Relaxed structures from a DFT study of AlH(CH3)2 adsorbed on Al/Ni-terminated NiAl(110) precovered with 2.4 dmap per nm²

They can include metastable forms and reference structures, such as a clean host or a free molecule. Learned potentials proposed many of the starting structures, and made any amorphous part.

A slab (Al57C22H55N4Ni56O4), relaxed in rev-vdW-DF2 with the first 56 atoms held:
198
Lattice="14.112 0 0 -4.704 11.6418 0 0 0 27.5" pbc="T T F"
Ni 0 0 6
Ni 7.056 0 6
Al 4.704 0.832 6
Al 11.76 0.832 6
Ni 2.352 1.663 6
Ni 9.408 1.663 6
Al 0 2.495 6
Al 7.056 2.495 6
Ni 4.704 3.326 6
Ni 11.76 3.326 6
Al 2.352 4.158 6
Al 9.408 4.158 6
Ni 0 4.989 6
Ni 7.056 4.989 6
Al -2.352 5.821 6
Al 4.704 5.821 6
Ni 2.352 6.652 6
Ni 9.408 6.652 6
Al 0 7.484 6
Al 7.056 7.484 6
Ni -2.352 8.316 6
Ni 4.704 8.316 6
Al 2.352 9.147 6
Al 9.408 9.147 6
Ni 0 9.979 6
Ni 7.056 9.979 6
Al -2.352 10.81 6
Al 4.704 10.81 6
Ni 3.528 0 8.037
Ni 10.584 0 8.037
Al 1.176 0.832 8.037
Al 8.232 0.832 8.037
Ni 5.88 1.663 8.037
Ni 12.936 1.663 8.037
Al 3.528 2.495 8.037
Al 10.584 2.495 8.037
Ni 1.176 3.326 8.037
Ni 8.232 3.326 8.037
Al -1.176 4.158 8.037
Al 5.88 4.158 8.037
Ni 3.528 4.989 8.037
Ni 10.584 4.989 8.037
Al 1.176 5.821 8.037
Al 8.232 5.821 8.037
Ni -1.176 6.652 8.037
Ni 5.88 6.652 8.037
Al 3.528 7.484 8.037
Al 10.584 7.484 8.037
Ni 1.176 8.316 8.037
Ni 8.232 8.316 8.037
Al -1.176 9.147 8.037
Al 5.88 9.147 8.037
Ni -3.528 9.979 8.037
Ni 3.528 9.979 8.037
Al 1.176 10.81 8.037
Al 8.232 10.81 8.037
Ni -0.002 0.021 9.982
Al -0.001 2.493 10.044
Al 2.35 4.159 10.047
Ni -0.025 4.967 10
Ni 7.055 4.977 9.999
Al 4.698 5.808 10.044
Al 11.744 5.808 10.042
Ni 2.369 6.659 10.026
Ni 9.432 6.676 10.032
Al -0.029 7.46 10.042
Al 2.365 9.134 10.022
Al 9.422 9.163 10.006
Al -2.353 10.816 10.033
Ni 7.055 0.006 10.054
Al 4.714 0.818 10.068
Al 11.755 0.817 10.092
Ni 2.384 1.68 10.078
Ni 9.481 1.683 10.115
Al 7.084 2.505 10.057
Ni 4.692 3.291 10.087
Ni 11.743 3.308 10.067
Al 9.415 4.166 10.058
Al 7.034 7.468 10.078
Ni -2.356 8.309 10.131
Ni -0.035 9.957 10.145
Ni 7.018 9.958 10.123
Al 4.735 10.839 10.07
Ni 4.709 8.319 10.178
Ni 1.167 8.281 11.885
Ni 8.322 8.349 11.878
Ni -3.511 9.973 11.923
Ni 3.549 9.964 11.922
Ni 3.417 0.001 11.957
Ni 12.932 1.695 11.968
Ni 5.915 1.762 11.973
Ni 1.165 3.333 11.955
Ni 8.299 3.343 11.994
Ni 3.511 4.993 11.963
Ni 10.589 5.003 11.987
Ni -1.24 6.606 11.958
Ni 5.79 6.57 11.977
Al 1.139 0.826 12.117
Al 8.266 0.854 12.093
Al 5.907 4.166 12.15
Al 1.137 5.799 12.078
Al 8.222 5.822 12.082
Al 1.275 10.706 12.114
Al 8.302 10.831 12.084
Al -1.172 4.162 12.17
Ni 5.936 11.632 12.172
Al 3.48 2.545 12.38
Al 3.439 7.464 12.409
Al 10.567 7.498 12.441
Al -1.184 9.091 12.442
Al 5.911 9.11 12.356
Al 10.605 2.568 12.606
O 5.151 0.2 13.294
H 5.706 11.051 13.59
O 6.192 8.368 13.966
O -0.838 9.077 14.2
O 10.741 2.236 14.499
H -3.823 9.892 14.535
H 1.263 6.778 14.64
H 8.52 6.819 14.633
N 3.219 7.569 14.645
N 10.396 7.78 14.648
H 8.728 9.054 14.57
H 3.278 9.689 14.579
C 5.081 0.236 14.727
H 2.966 0.264 14.723
N 3.488 2.276 14.663
H 1.797 3.555 14.708
H 2.565 5.563 14.735
H 9.926 5.732 14.745
H 1.657 8.972 14.684
H 9.062 11.612 14.74
H 6.686 1.704 14.796
H 1.409 1.828 14.798
H 8.741 3.977 14.805
Al 11.147 0.46 14.853
H 5.421 3.144 14.875
H 11.69 4.625 14.932
H 4.914 6.346 14.903
H -1.866 6.81 14.933
H 4.065 4.269 14.999
C 2.69 8.888 15.049
C 9.743 9.055 14.989
H 7.182 0.052 15.149
C 3.773 0.895 15.135
C 2.119 2.595 15.132
C 2.245 6.553 15.083
C 9.513 6.685 15.086
H 0.255 10.833 15.055
C 5.562 8.364 15.232
C 6.376 0.781 15.305
C 4.406 3.263 15.269
H -0.235 5.065 15.279
C 4.502 7.276 15.334
C -2.426 7.646 15.384
C -1.519 8.877 15.41
H 5.091 9.342 15.409
C 13.026 0.319 15.472
H 13.31 1.355 15.732
C 10.484 3.014 15.703
C 9.027 3.455 15.732
H -2.13 9.771 15.654
H 8.39 2.565 15.817
C 11.513 4.122 15.898
H 4.232 11.155 16.036
H 9.698 9.182 16.088
H 3.695 0.874 16.243
H 2.105 2.636 16.239
H 2.163 6.558 16.187
H 9.414 6.687 16.189
H 2.714 8.99 16.152
C -0.341 4.737 16.325
H 7.008 7.13 16.297
H 7.381 8.877 16.297
C 5.212 11.54 16.35
H 6.286 0.967 16.387
H 4.415 3.156 16.371
N -1.308 3.656 16.404
H 4.272 7.104 16.404
H -2.677 7.38 16.43
H 0.073 7.79 16.436
C 6.573 8.14 16.355
H 8.408 11.34 16.381
H 10.618 2.316 16.542
H 8.831 4.107 16.598
H 11.084 4.875 16.602
C -0.527 8.701 16.568
H 0.162 9.556 16.625
H 0.637 4.393 16.689
H -0.64 5.616 16.944
H 5.7 10.75 16.944
H 9.7 0.713 17.063
H 6.082 8.249 17.334
H -1.061 8.633 17.528
H 12.075 2.283 17.846
C 12.726 3.164 17.772
H -0.383 2.858 18.104
H 12.347 3.942 18.477

A slab (Al57C22H55N4Ni56O4), relaxed in rev-vdW-DF2 with the first 56 atoms held:
198
Lattice="14.112 0 0 -4.704 11.6418 0 0 0 27.5" pbc="T T F"
Ni 0 0 6
Ni 7.056 0 6
Al 4.704 0.832 6
Al 11.76 0.832 6
Ni 2.352 1.663 6
Ni 9.408 1.663 6
Al 0 2.495 6
Al 7.056 2.495 6
Ni 4.704 3.326 6
Ni 11.76 3.326 6
Al 2.352 4.158 6
Al 9.408 4.158 6
Ni 0 4.989 6
Ni 7.056 4.989 6
Al -2.352 5.821 6
Al 4.704 5.821 6
Ni 2.352 6.652 6
Ni 9.408 6.652 6
Al 0 7.484 6
Al 7.056 7.484 6
Ni -2.352 8.316 6
Ni 4.704 8.316 6
Al 2.352 9.147 6
Al 9.408 9.147 6
Ni 0 9.979 6
Ni 7.056 9.979 6
Al -2.352 10.81 6
Al 4.704 10.81 6
Ni 3.528 0 8.037
Ni 10.584 0 8.037
Al 1.176 0.832 8.037
Al 8.232 0.832 8.037
Ni 5.88 1.663 8.037
Ni 12.936 1.663 8.037
Al 3.528 2.495 8.037
Al 10.584 2.495 8.037
Ni 1.176 3.326 8.037
Ni 8.232 3.326 8.037
Al -1.176 4.158 8.037
Al 5.88 4.158 8.037
Ni 3.528 4.989 8.037
Ni 10.584 4.989 8.037
Al 1.176 5.821 8.037
Al 8.232 5.821 8.037
Ni -1.176 6.652 8.037
Ni 5.88 6.652 8.037
Al 3.528 7.484 8.037
Al 10.584 7.484 8.037
Ni 1.176 8.316 8.037
Ni 8.232 8.316 8.037
Al -1.176 9.147 8.037
Al 5.88 9.147 8.037
Ni -3.528 9.979 8.037
Ni 3.528 9.979 8.037
Al 1.176 10.81 8.037
Al 8.232 10.81 8.037
Ni 14.091 0.014 10.014
Ni 2.359 1.693 10.037
Al 7.081 2.514 10.017
Ni 4.694 3.321 10.049
Al 2.349 4.165 10.041
Ni -0.017 4.976 9.998
Ni 7.049 4.98 10.003
Al 4.689 5.829 10.042
Al 11.748 5.806 10.035
Ni 2.368 6.672 10.024
Ni 9.423 6.675 10.028
Al 7.039 7.473 10.043
Al 9.399 9.157 10.03
Al -2.358 10.815 10.014
Al 4.72 10.838 10.034
Ni 7.056 0.009 10.092
Al 4.707 0.837 10.085
Al 11.741 0.812 10.071
Ni 9.452 1.678 10.095
Al -0.011 2.498 10.068
Ni 11.732 3.299 10.089
Al 9.413 4.17 10.061
Al -0.031 7.484 10.085
Al 2.389 9.172 10.05
Ni 7.005 9.959 10.082
Ni -2.372 8.307 10.152
Ni 4.72 8.338 10.158
Ni 0.007 9.984 10.162
Ni 3.438 0.018 11.919
Ni 5.925 1.77 11.921
Ni 3.519 4.974 11.949
Ni 5.831 6.632 11.946
Ni 1.261 8.35 11.887
Ni 8.225 8.324 11.9
Ni -3.545 10.017 11.914
Ni 12.882 1.651 11.969
Ni 1.215 3.341 11.963
Ni 8.243 3.358 11.973
Ni 10.578 5.032 11.976
Ni -1.298 6.569 11.968
Ni 3.641 10.007 11.975
Al 1.141 0.849 12.119
Al 8.236 0.905 12.107
Al 1.143 5.818 12.054
Al 8.208 5.836 12.095
Al 8.227 10.797 12.133
Ni 5.906 11.608 12.12
Al -1.155 4.146 12.16
Al 5.885 4.201 12.151
Al -1.202 9.182 12.274
Al 3.543 2.498 12.448
Al 3.487 7.452 12.434
Al 10.513 7.534 12.45
Al 1.207 10.851 12.357
Al 10.567 2.587 12.531
Al 5.941 9.05 12.637
H 4.567 11.036 12.958
O -0.861 8.569 13.908
O 1.041 11.051 14.127
H 5.955 1.465 14.167
O 10.874 2.305 14.378
O 6.096 8.724 14.37
H 3.48 0.19 14.484
Al 11.422 0.502 14.524
H 1.264 6.752 14.586
N 3.259 7.442 14.625
H 1.762 8.912 14.627
H 8.594 9.005 14.64
H -3.979 9.893 14.574
N 3.613 2.267 14.7
H 2.497 5.46 14.658
H 9.931 5.721 14.729
H 5.025 6.283 14.699
H 8.484 6.757 14.658
N 10.322 7.785 14.661
H 3.403 9.562 14.652
H -0.041 0.115 14.751
C 5.573 0.629 14.809
H 1.784 3.344 14.798
H 8.801 3.985 14.759
H 1.614 1.578 14.854
H 5.487 3.238 14.985
H 4.063 4.293 15.032
H 11.685 4.668 14.964
C 2.231 6.46 15.024
C 2.762 8.767 15.049
C 9.623 9.034 15.025
C 4.079 0.902 15.079
C 9.487 6.652 15.093
H -2.018 6.758 15.144
C -1.516 8.826 15.134
H -2.046 9.798 15.083
C 2.228 2.42 15.194
C 4.446 3.31 15.328
H -0.244 5.093 15.288
C 4.536 7.069 15.303
C 13.235 0.476 15.365
C -2.509 7.705 15.411
H 4.553 10.931 15.421
C 5.508 8.216 15.539
H 13.443 1.532 15.611
H 8.453 2.449 15.558
C 10.538 2.977 15.619
C 9.064 3.36 15.625
H 7.448 0.412 15.87
C 11.51 4.119 15.905
C 5.417 11.437 15.867
H 4.953 9.024 16.041
H 0.249 9.659 16.035
C 6.392 0.605 16.097
H 2.137 6.448 16.127
H 9.606 9.147 16.126
H 3.839 0.741 16.151
H 9.405 6.632 16.196
H 7.021 6.793 16.222
H 2.71 8.833 16.152
H 2.221 2.433 16.301
C -0.338 4.757 16.333
H 4.279 6.647 16.295
C -0.511 8.909 16.279
H 8.519 11.536 16.305
H 10.683 2.227 16.412
H 4.413 3.218 16.43
N -1.306 3.679 16.412
H -0.012 7.94 16.436
H 9.717 0.572 16.536
H -2.762 7.681 16.49
C 6.561 7.739 16.541
H 5.939 10.715 16.516
H 6.316 1.557 16.645
H 8.803 3.891 16.555
H 11.033 4.823 16.629
H 7.346 8.498 16.65
H 0.644 4.4 16.677
H 1.331 11.443 16.761
H -0.619 5.634 16.963
H -1.015 9.196 17.216
H 6.097 7.58 17.528
H 12.067 2.292 17.829
C 12.732 3.165 17.77
H -0.381 2.839 18.092
H 12.364 3.935 18.49

A slab (Al57C22H55N4Ni56O4), relaxed in rev-vdW-DF2 with the first 56 atoms held:
198
Lattice="14.112 0 0 -4.704 11.6418 0 0 0 27.5" pbc="T T F"
Ni 0 0 6
Ni 7.056 0 6
Al 4.704 0.832 6
Al 11.76 0.832 6
Ni 2.352 1.663 6
Ni 9.408 1.663 6
Al 0 2.495 6
Al 7.056 2.495 6
Ni 4.704 3.326 6
Ni 11.76 3.326 6
Al 2.352 4.158 6
Al 9.408 4.158 6
Ni 0 4.989 6
Ni 7.056 4.989 6
Al -2.352 5.821 6
Al 4.704 5.821 6
Ni 2.352 6.652 6
Ni 9.408 6.652 6
Al 0 7.484 6
Al 7.056 7.484 6
Ni -2.352 8.316 6
Ni 4.704 8.316 6
Al 2.352 9.147 6
Al 9.408 9.147 6
Ni 0 9.979 6
Ni 7.056 9.979 6
Al -2.352 10.81 6
Al 4.704 10.81 6
Ni 3.528 0 8.037
Ni 10.584 0 8.037
Al 1.176 0.832 8.037
Al 8.232 0.832 8.037
Ni 5.88 1.663 8.037
Ni 12.936 1.663 8.037
Al 3.528 2.495 8.037
Al 10.584 2.495 8.037
Ni 1.176 3.326 8.037
Ni 8.232 3.326 8.037
Al -1.176 4.158 8.037
Al 5.88 4.158 8.037
Ni 3.528 4.989 8.037
Ni 10.584 4.989 8.037
Al 1.176 5.821 8.037
Al 8.232 5.821 8.037
Ni -1.176 6.652 8.037
Ni 5.88 6.652 8.037
Al 3.528 7.484 8.037
Al 10.584 7.484 8.037
Ni 1.176 8.316 8.037
Ni 8.232 8.316 8.037
Al -1.176 9.147 8.037
Al 5.88 9.147 8.037
Ni -3.528 9.979 8.037
Ni 3.528 9.979 8.037
Al 1.176 10.81 8.037
Al 8.232 10.81 8.037
Ni 14.101 0.007 10.002
Al 0.001 2.492 10.039
Al 7.063 2.488 9.991
Ni -0.01 4.991 10.015
Ni 7.067 4.982 10.03
Al -2.329 5.841 10.036
Al 4.702 5.826 10.03
Ni 9.405 6.648 10.027
Ni 2.364 6.661 10.025
Al -0.011 7.475 10.03
Ni -2.331 8.34 10.038
Al 9.414 9.156 10.022
Al -2.361 10.815 10.033
Ni 2.359 11.628 9.996
Al 4.706 0.822 10.062
Al 11.748 0.81 10.102
Ni 2.387 1.687 10.121
Ni 9.453 1.664 10.144
Ni 4.676 3.319 10.077
Ni 11.755 3.317 10.063
Al 2.349 4.164 10.072
Al 9.419 4.163 10.066
Al 7.046 7.471 10.089
Al 2.339 9.126 10.055
Ni -0.026 9.963 10.115
Ni 7.015 9.956 10.145
Al 4.728 10.823 10.089
Ni 4.706 8.317 10.17
Ni 3.441 0.017 11.927
Ni 5.93 1.713 11.901
Ni 8.183 3.303 11.904
Ni 10.642 5.026 11.924
Ni 1.091 8.277 11.934
Ni 8.299 8.314 11.922
Ni 3.511 9.939 11.933
Ni 12.94 1.697 11.97
Ni 1.136 3.325 11.955
Ni 3.544 5.058 11.958
Ni 5.824 6.59 11.966
Ni -1.144 6.715 12.002
Ni -3.479 9.961 11.953
Al 1.14 0.821 12.135
Al 8.187 0.794 12.112
Al 5.867 4.167 12.123
Al 1.177 5.807 12.132
Al 10.612 7.491 12.079
Al 1.209 10.822 12.143
Al 8.301 10.802 12.118
Al -1.162 4.197 12.164
Ni 5.908 11.621 12.18
Al 8.271 5.794 12.333
Al 3.514 2.539 12.431
Al 10.584 2.554 12.366
Al 3.447 7.487 12.485
Al 5.908 9.098 12.454
Al -1.2 9.15 12.737
O -0.127 10.665 13.514
H 5.75 11.282 13.702
H 8.418 3.176 13.94
O 6.131 8.505 14.134
O 3.545 2.372 14.205
O 10.307 2.442 14.319
H 10.457 4.855 14.447
H 1.723 9.254 14.485
H 3.352 9.933 14.505
H -0.484 1.483 14.603
H 1.101 3.102 14.623
H 3.163 4.344 14.635
N 8.522 5.625 14.605
H 9.966 7.131 14.637
H 10.339 9.21 14.642
H 1.289 6.969 14.668
H 8.282 7.721 14.707
H 3.499 0.193 14.828
H 5.666 1.215 14.797
C 9.147 3.182 14.793
H 6.801 4.405 14.77
H 6.526 6.155 14.798
N 3.209 7.829 14.797
Al 11.059 0.84 14.892
H -2.237 7.054 14.903
C -0.342 11.153 14.877
C 9.546 4.635 15.035
N -1.685 9.097 15.029
C 2.697 9.19 14.983
H -3.015 10.749 15.035
C 3.147 3.354 15.14
C 8.974 6.946 15.063
H 8.669 11.451 15.124
C 13.004 0.846 15.243
H -0.211 4.858 15.175
C 7.188 5.358 15.154
H 2.547 5.877 15.31
C 2.18 6.906 15.31
C -3.02 9.681 15.286
C 5.546 0.3 15.394
H 4.796 6.632 15.44
C 5.52 8.68 15.393
H 1.775 11.367 15.365
H -0.591 7.35 15.46
C -1.622 7.713 15.53
H 5.083 9.691 15.452
C 1.699 3.054 15.552
C 4.42 7.648 15.626
H 8.18 1.491 15.733
C -0.662 9.922 15.707
H 0.238 9.308 15.836
H 1.647 1.999 15.9
H 5.14 3.556 15.947
C 8.458 2.525 15.971
H 9.778 4.8 16.108
H 2.596 9.412 16.066
H 7.536 3.068 16.212
H -0.97 3.617 16.214
C -0.21 4.431 16.19
H 9.049 6.97 16.168
H 13.178 1.13 16.297
C 4.115 3.407 16.316
H 7.201 5.334 16.261
H 7.405 9.202 16.34
H 5.357 0.599 16.438
H 1.911 7.174 16.351
H -3.291 9.555 16.352
N 1.131 3.979 16.541
C 6.528 8.57 16.542
C 10.305 0.194 16.622
H -1.961 7.657 16.582
H 6.867 7.538 16.692
H 4.11 7.703 16.692
H -1.011 10.224 16.714
H 4.562 11.482 16.695
H 4.094 2.466 16.889
H 9.091 2.526 16.868
H -0.53 5.212 16.9
H 3.859 4.237 16.993
H 6.262 11.034 16.976
H 10.426 1.014 17.351
H 6.066 8.913 17.479
C 1.154 3.45 17.896
H 0.491 2.562 18.016
H 2.172 3.152 18.177
H 0.818 4.224 18.604

A slab (Al57C22H55N4Ni56O4), relaxed in rev-vdW-DF2 with the first 56 atoms held:
198
Lattice="14.112 0 0 -4.704 11.6418 0 0 0 27.5" pbc="T T F"
Ni 0 0 6
Ni 7.056 0 6
Al 4.704 0.832 6
Al 11.76 0.832 6
Ni 2.352 1.663 6
Ni 9.408 1.663 6
Al 0 2.495 6
Al 7.056 2.495 6
Ni 4.704 3.326 6
Ni 11.76 3.326 6
Al 2.352 4.158 6
Al 9.408 4.158 6
Ni 0 4.989 6
Ni 7.056 4.989 6
Al -2.352 5.821 6
Al 4.704 5.821 6
Ni 2.352 6.652 6
Ni 9.408 6.652 6
Al 0 7.484 6
Al 7.056 7.484 6
Ni -2.352 8.316 6
Ni 4.704 8.316 6
Al 2.352 9.147 6
Al 9.408 9.147 6
Ni 0 9.979 6
Ni 7.056 9.979 6
Al -2.352 10.81 6
Al 4.704 10.81 6
Ni 3.528 0 8.037
Ni 10.584 0 8.037
Al 1.176 0.832 8.037
Al 8.232 0.832 8.037
Ni 5.88 1.663 8.037
Ni 12.936 1.663 8.037
Al 3.528 2.495 8.037
Al 10.584 2.495 8.037
Ni 1.176 3.326 8.037
Ni 8.232 3.326 8.037
Al -1.176 4.158 8.037
Al 5.88 4.158 8.037
Ni 3.528 4.989 8.037
Ni 10.584 4.989 8.037
Al 1.176 5.821 8.037
Al 8.232 5.821 8.037
Ni -1.176 6.652 8.037
Ni 5.88 6.652 8.037
Al 3.528 7.484 8.037
Al 10.584 7.484 8.037
Ni 1.176 8.316 8.037
Ni 8.232 8.316 8.037
Al -1.176 9.147 8.037
Al 5.88 9.147 8.037
Ni -3.528 9.979 8.037
Ni 3.528 9.979 8.037
Al 1.176 10.81 8.037
Al 8.232 10.81 8.037
Al 11.784 0.846 10.003
Ni 9.412 1.645 10.028
Al 0.012 2.496 10.042
Al 7.062 2.505 10.049
Ni 11.762 3.329 10.013
Al 9.408 4.165 10.045
Al 4.701 5.808 10.037
Al 11.743 5.812 10.038
Ni 2.311 6.639 10.048
Ni 9.395 6.647 10.035
Al 7.066 7.475 10.037
Al 9.396 9.146 10.039
Ni 7.031 9.979 10.039
Al -2.366 10.834 10.046
Ni 0.016 0.009 10.068
Ni 7.096 0.01 10.062
Al 4.712 0.834 10.052
Ni 2.366 1.668 10.117
Ni 4.689 3.311 10.069
Al 2.343 4.146 10.055
Ni 0.008 5.01 10.064
Al -0.008 7.486 10.081
Ni -2.332 8.326 10.078
Ni 4.707 8.341 10.091
Al 2.357 9.152 10.075
Ni -0.02 9.96 10.085
Al 4.699 10.805 10.093
Ni 7.07 4.998 10.168
Ni 10.66 0.107 11.898
Ni 12.95 1.666 11.942
Ni 8.287 3.301 11.934
Ni 3.533 4.92 11.945
Ni -1.241 6.549 11.949
Ni 5.874 6.691 11.902
Ni 3.501 0.04 11.961
Ni 5.897 1.716 11.952
Ni 1.174 3.283 11.964
Ni 10.536 4.991 11.983
Ni 1.251 8.284 11.991
Ni 8.211 8.277 11.967
Ni -3.561 9.995 11.957
Ni 3.489 10.013 12.039
Al 10.607 2.529 12.134
Al -1.188 4.122 12.123
Al 3.515 7.393 12.093
Al 10.555 7.485 12.082
Al 8.209 10.785 12.108
Al 1.167 10.875 12.092
Al 5.93 9.118 12.246
Al -1.268 9.269 12.199
Al 5.898 4.17 12.287
Al 8.24 0.861 12.374
Al 1.19 5.738 12.375
Al 1.135 0.816 12.46
Al 3.535 2.481 12.614
Al 8.285 5.856 12.645
O -0.376 8.256 13.438
O 6.924 4.98 13.732
O 4.809 9.429 13.677
H 5.763 11.136 14.329
O 3.497 2.496 14.408
H 9.675 10.318 14.646
H 12.786 0.38 14.677
N 8.256 0.699 14.698
N 1.023 5.962 14.676
H 1.885 7.866 14.723
C 5.1 10.34 14.737
H 6.153 0.454 14.791
H 6.701 2.13 14.769
H 13.263 2.083 14.771
H 9.065 2.623 14.759
H 2.386 4.329 14.809
H -1.065 5.621 14.803
H 3.115 5.939 14.809
H 10.456 7.792 14.824
C -0.224 8.174 14.848
H 8.788 8.399 14.798
N 0.758 0.704 14.861
H -0.049 4.17 14.877
H 10.848 5.421 14.902
H 2.971 10.334 14.918
H 3.427 0.528 15.017
H 10.269 1.341 14.95
N 8.959 6.319 15.03
H 0.796 10.073 15.004
H -2.746 10.614 15.042
C 6.93 1.133 15.168
C 13.477 1.08 15.167
C 9.251 1.647 15.226
C 6.907 4.938 15.171
C -0.129 5.214 15.209
C 2.267 5.353 15.183
C 1.012 7.354 15.171
C 3.805 10.98 15.233
H 4.892 4.128 15.261
H -1.13 7.694 15.266
C 9.459 7.673 15.278
C -3.769 10.942 15.255
C 3.145 1.542 15.374
H 9.557 4.331 15.423
H 7.048 7.045 15.4
H -0.94 10.173 15.359
H 1.303 2.614 15.529
H 7.43 4.016 15.49
C 9.943 5.349 15.522
H 5.017 5.899 15.48
H 6.773 9.185 15.454
C -0.048 9.55 15.48
C 1.636 1.576 15.674
C 5.492 4.934 15.71
C 7.651 6.164 15.669
C 5.84 9.611 15.85
H 6.914 1.147 16.276
H 13.309 1.056 16.264
H 9.169 1.724 16.329
H -0.145 5.257 16.316
H 2.27 5.36 16.293
H 1.148 7.333 16.272
H 5.224 8.789 16.253
H -4 10.806 16.331
H 3.796 11.044 16.342
H 9.54 7.873 16.367
H 4.951 1.975 16.504
H 10.195 5.544 16.585
H 0.198 9.472 16.558
H 1.458 1.318 16.74
C 3.88 1.838 16.686
H 6.093 10.3 16.672
H 5.502 4.796 16.804
H 7.745 6.132 16.777
H 3.494 2.767 17.137
H 3.743 1.02 17.411
H -1.728 7.4 17.752
H -2.504 10.639 18.074
Al -0.989 8.601 18.514
H 1.37 7.497 18.735
H 1.472 9.259 18.971
C -2.018 10.208 18.963
C 0.852 8.368 19.162
H -1.413 10.997 19.432
H -2.833 9.955 19.664
H 0.842 8.233 20.258

A slab (Al56C20H48N4Ni56O4), relaxed in rev-vdW-DF2 with the first 56 atoms held:
188
Lattice="14.112 0 0 -4.704 11.6418 0 0 0 27.5" pbc="T T F"
Ni 0 0 6
Ni 7.056 0 6
Al 4.704 0.832 6
Al 11.76 0.832 6
Ni 2.352 1.663 6
Ni 9.408 1.663 6
Al 0 2.495 6
Al 7.056 2.495 6
Ni 4.704 3.326 6
Ni 11.76 3.326 6
Al 2.352 4.158 6
Al 9.408 4.158 6
Ni 0 4.989 6
Ni 7.056 4.989 6
Al -2.352 5.821 6
Al 4.704 5.821 6
Ni 2.352 6.652 6
Ni 9.408 6.652 6
Al 0 7.484 6
Al 7.056 7.484 6
Ni -2.352 8.316 6
Ni 4.704 8.316 6
Al 2.352 9.147 6
Al 9.408 9.147 6
Ni 0 9.979 6
Ni 7.056 9.979 6
Al -2.352 10.81 6
Al 4.704 10.81 6
Ni 3.528 0 8.037
Ni 10.584 0 8.037
Al 1.176 0.832 8.037
Al 8.232 0.832 8.037
Ni 5.88 1.663 8.037
Ni 12.936 1.663 8.037
Al 3.528 2.495 8.037
Al 10.584 2.495 8.037
Ni 1.176 3.326 8.037
Ni 8.232 3.326 8.037
Al -1.176 4.158 8.037
Al 5.88 4.158 8.037
Ni 3.528 4.989 8.037
Ni 10.584 4.989 8.037
Al 1.176 5.821 8.037
Al 8.232 5.821 8.037
Ni -1.176 6.652 8.037
Ni 5.88 6.652 8.037
Al 3.528 7.484 8.037
Al 10.584 7.484 8.037
Ni 1.176 8.316 8.037
Ni 8.232 8.316 8.037
Al -1.176 9.147 8.037
Al 5.88 9.147 8.037
Ni -3.528 9.979 8.037
Ni 3.528 9.979 8.037
Al 1.176 10.81 8.037
Al 8.232 10.81 8.037
Al 11.771 0.831 10.032
Ni 9.434 1.683 10.022
Al 0.014 2.491 10.04
Al 9.399 4.166 10.039
Ni -0.012 4.972 10.018
Ni 7.041 4.991 9.991
Al 4.684 5.817 10.042
Al 11.758 5.822 10.027
Ni 2.352 6.654 10.039
Ni 9.416 6.683 10.017
Al 2.364 9.129 10.039
Al 9.417 9.152 10.025
Al 4.725 10.823 10.041
Ni -4.685 11.626 9.989
Ni 7.059 0.01 10.062
Al 4.719 0.818 10.071
Ni 2.39 1.675 10.079
Al 7.069 2.508 10.052
Ni 4.683 3.3 10.1
Al 2.347 4.162 10.073
Al -0.024 7.462 10.06
Al 7.032 7.477 10.066
Ni -2.353 8.308 10.127
Ni 4.706 8.323 10.146
Ni 7.042 9.957 10.082
Al -2.354 10.804 10.06
Ni 11.762 3.33 10.152
Ni -0.036 9.954 10.168
Ni 10.638 0.032 11.95
Ni 12.997 1.592 11.899
Ni 10.543 5.083 11.89
Ni 1.178 8.272 11.921
Ni 8.276 8.329 11.902
Ni 3.576 9.987 11.929
Ni 3.449 0.007 11.961
Ni 5.929 1.776 11.974
Ni 1.134 3.321 11.977
Ni 8.273 3.341 11.976
Ni 3.522 5.035 11.986
Ni -1.251 6.584 11.972
Ni 5.788 6.633 11.964
Ni -3.548 9.926 11.955
Al 8.322 0.847 12.123
Al 5.903 4.201 12.133
Al 8.176 5.837 12.09
Al 1.29 10.703 12.123
Al 1.165 0.792 12.155
Al 1.13 5.796 12.154
Al 8.27 10.805 12.162
Al 10.604 2.522 12.287
Al -1.215 4.13 12.341
Al 3.489 2.556 12.378
Al 5.909 9.17 12.411
Al 3.474 7.51 12.509
Al 10.532 7.48 12.503
Al -1.203 9.082 12.469
O 5.286 0.244 13.324
O 11.723 3.254 13.696
O 6.13 8.91 14.154
O -0.965 9.142 14.245
H 2.702 9.815 14.625
N 3.642 2.349 14.658
H 10.524 5.29 14.661
H 8.847 5.895 14.696
N 10.336 7.408 14.716
H 1.326 8.693 14.677
H 3.119 0.337 14.789
C 5.241 0.308 14.755
H 10.594 1.067 14.832
H 6.903 1.739 14.79
H 12.91 1.938 14.776
H 5.616 3.123 14.799
H 1.995 3.687 14.786
H 4.333 4.327 14.809
H 8.35 8.144 14.757
H 1.559 1.972 14.879
H 1.603 6.431 14.874
N 3.225 7.784 14.868
H 9.591 9.397 14.875
C 12.078 2.645 14.969
H -1.757 6.876 14.986
H 4.656 10.064 15.03
C 9.86 6.054 15.089
C 2.312 8.913 15.112
H 0.412 10.911 15.105
C 3.934 0.981 15.164
C 2.305 2.715 15.19
C 4.612 3.333 15.177
H 3.194 5.7 15.212
C 9.329 8.381 15.197
H 7.339 0.1 15.264
C 6.544 0.855 15.338
H -1.226 4.613 15.295
C 5.323 9.207 15.26
H -2.608 9.773 15.326
C 2.564 6.577 15.39
C -2.472 7.6 15.413
C -1.818 8.992 15.351
C 10.863 1.9 15.503
H 5.117 7.09 15.493
H 10.001 2.584 15.571
C 4.482 7.981 15.639
C 12.584 3.75 15.912
H 6.898 10.402 16.127
H 9.834 5.961 16.192
H 2.206 9.085 16.203
H 3.876 0.998 16.273
H 2.339 2.755 16.294
H 4.618 3.324 16.285
H 9.265 8.337 16.301
H 6.416 1.114 16.401
C 6.207 9.608 16.444
H 11.056 1.49 16.506
H 2.38 6.682 16.478
H -2.643 7.334 16.476
H 11.744 4.097 16.565
N -0.365 3.376 16.712
H 4.201 8.038 16.712
C -1.025 9.165 16.654
H -0.483 10.119 16.668
H 0.289 5.366 16.809
H -0.289 8.353 16.766
H 6.804 8.75 16.792
H 13.289 1.335 16.973
H 5.603 9.979 17.287
C 0.093 4.519 17.483
H -1.7 9.145 17.524
C -0.587 2.226 17.571
H 1.027 4.269 18.011
H 0.331 2.015 18.14
H -0.653 4.852 18.244
H 12.697 2.387 18.303
